Calculated properties

- BiSbTe3 (P2/m), manganese incorporated on the bismuth sublattice (MnBi), alloy with an ordered atomic arrangement: r2SCAN+rVV10 Bader charge of the Mn atom in charge state -1 0.99 e